Computed values

GaAlN2 [P3m1, no. 156], O substituting for N (next to 4 Al), x_O = 25% by SCAN (remark: doubtful: the moment doesn't fit the electron count, so bands are partly filled on this k-mesh) => total magnetization of the cell 0.782 μB, maximum local spin moment 0.116 μB
GeTi2VO8 [Cmm2, no. 35], neutral Ge on the Ti site (site 1 of 2), supercell of 24 atoms by GGA-PBE => total magnetization of the cell 1.999 μB, maximum local spin moment 0.927 μB
Mn2PtNi9 [P4/mmm, no. 123] by MACE-MPA-0 (machine-learned potential) => GH 95.30 GPa, modulus of elasticity (Hill average) 245.7 GPa, C11 281.2 GPa, C12 154.4 GPa, C13 150.4 GPa, C33 272.8 GPa
Cd3SeTe2 [P3m1, no. 156], Cl substituting for Se (site 1 of 2), 1 out of 6 by GGA-PBE (remark: doubtful: the moment doesn't fit the electron count, so bands are partly filled on this k-mesh) => total magnetization of the cell 0.551 μB, maximum local spin moment 0.099 μB
YScTa2O8 [P2, no. 3], Hf substituting for Sc, 1 out of 4 by r²SCAN (remark: doubtful) => substitution energy E_sub 1.83 eV
In2Al2P3As [Pmm2, no. 25], Zn substituting for Al (next to 4 P), 1 out of 8 by r²SCAN (remark: doubtful) => substitution energy E_sub 1.48 eV
TiIrSi2 [P2_1/m, no. 11], (001) surface plane, 6.0 Å slab by r2SCAN+rVV10 => N(E) within ~0.2 eV of EF 0.772 states/eV per atom
Cs3KTa2Cl12 [P-4m2, no. 115] by PET-OMat-S (machine-learned potential) => maximum zone-centre vibrational frequency of the computational cell 321.3 cm-1, mixing enthalpy with respect to Fm-3m Cs2TaCl6 and Fm-3m K2TaCl6 3.004 meV per atom
Sn4C3Ge [R3m, no. 160], (11-20) surface plane, 5.7 Å slab by PBE+D3(BJ) (remark: doubtful: it includes the strain energy of another functional's geometry) => surface energy σ 0.57 J/m2
CdHgSSe [P3m1], (11-20) surface, 6.5 Å film by GGA-PBEsol => computed minimum direct band gap 1.436 eV
Pt2SSe2Te, ultrathin sheet by PBE+D3(BJ) => computed energy gap between occupied and unoccupied states 0.193 eV, computed largest energy gap near the Fermi level 0.208 eV
HfZrC2 [R-3m, no. 166], (10-10) surface plane, 3.8 Å slab by GGA-PBE => E_vac − E_CBM 3.19 eV
Cd3HgTe4 [R3m, no. 160], Bi substituting for Te (site 4 of 4), 1 out of 16 by GGA-PBEsol (remark: doubtful: the moment doesn't fit the electron count, so bands are partly filled on this k-mesh) => total magnetization of the cell 0.557 μB, maximum local spin moment 0.106 μB
WReO6 [Pmma], Cl substituting for O (site 5 of 5), 1 in 24 by GGA-PBEsol (remark: doubtful) => substitution energy E_sub 1.81 eV
D022 VAl3 [I4/mmm], (100) surface, 3.8 Å film by vdW-DF => magnetization M 0.42 μ_B/atom
MgSiAs2 [R-3m, no. 166], neutral Mg monovacancy, supercell of 52 atoms by GGA-PBEsol => mean radial displacement of the defect's first coordination shell (positive outward) 0.041 Å, maximum host-atom displacement Δr_max 0.093 Å